Computed values

Q: What does LDA give for parallel bilayer InSe with AbbA BccB stacking (notation starts at the bottom, capitals mark anions, charge added by symmetric dual gating, carriers thermalized at 300 K, structure kept fixed, step is the potential change from the lower vacuum to the upper, each extrapolated to the plane centered between the outermost atoms) (remark: the same calculation in r2SCAN+rVV10 missed its lab check)?
A: The potential step at a p-type carrier density of 3×10¹³ cm⁻² is -13.2 mV, the potential step at a p-type carrier density of 1×10¹³ cm⁻² is -13.9 mV, the potential step at a p-type carrier density of 0.3×10¹³ cm⁻² is -14.2 mV, the potential jump at n = p = 0 is -14.4 mV, the ΔV at ne = 0.3×10¹³ cm⁻² is -15.6 mV and the ΔV at ne = 1×10¹³ cm⁻² is -18.1 mV.

Q: What does r2SCAN+rVV10 give for a parallel bilayer of WS2 in AbA BcB stacking (sites lettered from the bottom, anions in capitals, doped by two symmetric gates, carriers at 300 K, atoms held fixed, steps are vacuum above minus below, each extrapolated to the plane midway between the outermost atoms) (remark: this method missed its lab check)?
A: The potential step at a p-type carrier density of 3×10¹³ cm⁻² is -35.0 mV, the potential step at a p-type carrier density of 1×10¹³ cm⁻² is -46.1 mV, the potential step at a p-type carrier density of 0.3×10¹³ cm⁻² is -51.0 mV, the potential jump at n = p = 0 is -53.3 mV, the ΔV at ne = 0.3×10¹³ cm⁻² is -38.4 mV and the ΔV at ne = 1×10¹³ cm⁻² is -26.2 mV.

Task: estimate the rev-vdW-DF2 with spin-orbit coupling result for 3-layer WSe2 with AbA CaC AbA stacking (notation starts at the bottom, capitals mark anions, charge added by symmetric dual gating, carriers thermalized at 300 K, structure kept fixed, step is the potential change from the lower vacuum to the upper, each extrapolated to the plane centered between the outermost atoms) (remark: the same calculation in r2SCAN+rVV10 missed its lab check).
Answer: potential step at a p-type carrier density of 3×10¹³ cm⁻² 0.0 mV, potential step at a p-type carrier density of 1×10¹³ cm⁻² 0.0 mV, potential step at a p-type carrier density of 0.3×10¹³ cm⁻² 0.0 mV, potential jump at n = p = 0 0.0 mV, ΔV at ne = 0.3×10¹³ cm⁻² 0.0 mV and ΔV at ne = 1×10¹³ cm⁻² 0.0 mV

Task: estimate the r2SCAN+rVV10 result for a van der Waals stack of 4 MoSe2 layers ordered AbA, BcB, CaC, AbA from the bottom up (notation starts at the bottom, capitals mark anions, charge added by symmetric dual gating, carriers thermalized at 300 K, structure kept fixed, step is the potential change from the lower vacuum to the upper, each extrapolated to the plane centered between the outermost atoms) (remark: this method missed its lab check).
Answer: potential step at a p-type carrier density of 3×10¹³ cm⁻² -45.2 mV, potential step at a p-type carrier density of 1×10¹³ cm⁻² -95.5 mV, potential step at a p-type carrier density of 0.3×10¹³ cm⁻² -129.9 mV, potential jump at n = p = 0 -148.2 mV, ΔV at ne = 0.3×10¹³ cm⁻² -124.2 mV and ΔV at ne = 1×10¹³ cm⁻² -79.0 mV

Task: estimate the rev-vdW-DF2 result for an H-stacked MoSe2-on-WSe2 bilayer in AbA BaB registry (sites lettered from the bottom, anions in capitals, strained to a common lattice, doped by two symmetric gates, carriers at 300 K, atoms held fixed, steps are vacuum above minus below, each extrapolated to the plane midway between the outermost atoms) (remark: the same calculation in r2SCAN+rVV10 missed its lab check).
Answer: potential step at a p-type carrier density of 3×10¹³ cm⁻² -90.0 mV, potential step at a p-type carrier density of 1×10¹³ cm⁻² -58.0 mV, potential step at a p-type carrier density of 0.3×10¹³ cm⁻² -45.3 mV, potential jump at n = p = 0 -39.6 mV, ΔV at ne = 0.3×10¹³ cm⁻² -49.9 mV and ΔV at ne = 1×10¹³ cm⁻² -71.7 mV

Task: estimate the LDA result for a 3-layer stack of H-MoTe2 in AbA BcB CaC stacking (notation starts at the bottom, capitals mark anions, charge added by symmetric dual gating, carriers thermalized at 300 K, structure kept fixed, step is the potential change from the lower vacuum to the upper, each extrapolated to the plane centered between the outermost atoms) (remark: the same calculation in r2SCAN+rVV10 missed its lab check).
Answer: potential step at a p-type carrier density of 3×10¹³ cm⁻² -64.8 mV, potential step at a p-type carrier density of 1×10¹³ cm⁻² -104.4 mV, potential step at a p-type carrier density of 0.3×10¹³ cm⁻² -127.3 mV, potential jump at n = p = 0 -139.2 mV, ΔV at ne = 0.3×10¹³ cm⁻² -130.4 mV and ΔV at ne = 1×10¹³ cm⁻² -111.3 mV

Q: What does LDA give for a 2 QL α-In2Se3 film (AbBcA BaCcB from bottom to top, four-coordinate sides on the outside) (notation starts at the bottom, capitals mark anions, charge added by symmetric dual gating, carriers thermalized at 300 K, structure kept fixed, step is the potential change from the lower vacuum to the upper, each extrapolated to the plane centered between the outermost atoms) (remark: the same calculation in r2SCAN+rVV10 missed its lab check)?
A: The potential step at a p-type carrier density of 3×10¹³ cm⁻² is 32.3 mV, the potential step at a p-type carrier density of 1×10¹³ cm⁻² is 37.4 mV, the potential step at a p-type carrier density of 0.3×10¹³ cm⁻² is 39.7 mV, the potential jump at n = p = 0 is 40.8 mV, the ΔV at ne = 0.3×10¹³ cm⁻² is 39.2 mV and the ΔV at ne = 1×10¹³ cm⁻² is 35.4 mV.

Task: estimate the rev-vdW-DF2 with spin-orbit coupling result for bilayer ZrSe2 stacked AbC AcB with one layer rotated in plane by 180° (notation starts at the bottom, capitals mark anions, charge added by symmetric dual gating, carriers thermalized at 300 K, structure kept fixed, step is the potential change from the lower vacuum to the upper, each extrapolated to the plane centered between the outermost atoms) (remark: the same calculation in r2SCAN+rVV10 missed its lab check).
Answer: potential step at a p-type carrier density of 3×10¹³ cm⁻² 54.6 mV, potential step at a p-type carrier density of 1×10¹³ cm⁻² 64.3 mV, potential step at a p-type carrier density of 0.3×10¹³ cm⁻² 77.1 mV, potential jump at n = p = 0 84.8 mV, ΔV at ne = 0.3×10¹³ cm⁻² 68.6 mV and ΔV at ne = 1×10¹³ cm⁻² 43.1 mV

Q: What does rev-vdW-DF2 with spin-orbit coupling give for a parallel bilayer of WS2 on MoS2 in AbA CaC stacking (sites lettered from the bottom, anions in capitals, strained to a common lattice, doped by two symmetric gates, carriers at 300 K, atoms held fixed, steps are vacuum above minus below, each extrapolated to the plane midway between the outermost atoms) (remark: the same calculation in r2SCAN+rVV10 missed its lab check)?
A: The potential step at a p-type carrier density of 3×10¹³ cm⁻² is 122.7 mV, the potential step at a p-type carrier density of 1×10¹³ cm⁻² is 106.3 mV, the potential step at a p-type carrier density of 0.3×10¹³ cm⁻² is 99.5 mV, the potential jump at n = p = 0 is 96.3 mV, the ΔV at ne = 0.3×10¹³ cm⁻² is 109.0 mV and the ΔV at ne = 1×10¹³ cm⁻² is 128.1 mV.